Langmuir–Hinshelwood step H2O* + Br* → HBr* + OH* on the (110) surface of Mo precovered with 6.2 Br per nm², slab area 1.12 × 10⁻¹⁴ cm² per cell by harmonic transition-state theory on RPBE//rev-vdW-DF2 (remark: the barrier may be too high, as the path starts above the reactants' lowest state; the saddle is mainly another motion than the bond's breaking) → lg(kf/s⁻¹) at 200 °C, site-normalised, unit coverages -5.6, lg(kf/s⁻¹) at 300 °C, site-normalised, unit coverages -2.7, lg(kf/s⁻¹) at 400 °C, site-normalised, unit coverages -0.6, base-10 logarithm of the per-site reverse rate constant in s⁻¹ at 300 °C and unit coverages 6.4
reaction Ru(tmm)(CO)3* → Ru(CH2C(CH)CH2)(CO)3* + H* on Ru(0001) precovered with 7.5 NH per nm², 1.59 nm² cell, tmm: trimethylenemethane by harmonic transition-state theory on RPBE//rev-vdW-DF2 (remark: may be too fast, as any rise to the separated fragments isn't counted; the reactant is unbound in this method, so this means little) → log10 kf(200 °C) in s⁻¹ 8.6, log10 kf(300 °C) in s⁻¹ 9.4, log10 kf(400 °C) in s⁻¹ 10.0
BCl(a) → B(a) + Cl(a) dissociation step on the Rh(211) facet by harmonic transition-state theory on RPBE//rev-vdW-DF2 → log10 kf(200 °C) in s⁻¹ 9.9, log10 kf(300 °C) in s⁻¹ 10.3, log10 kf(400 °C) in s⁻¹ 10.6, base-10 logarithm of the per-site reverse rate constant in s⁻¹ at 300 °C and unit coverages 5.3
dissociation of adsorbed C2 into 2 C adatoms on Ir(211) by harmonic transition-state theory on rev-vdW-DF2 (remark: this method missed its lab check on barriers) → log10 kf(200 °C) in s⁻¹ -2.5, log10 kf(300 °C) in s⁻¹ 0.2, log10 kf(400 °C) in s⁻¹ 2.1, base-10 logarithm of the per-site reverse rate constant in s⁻¹ at 300 °C and unit coverages 1.1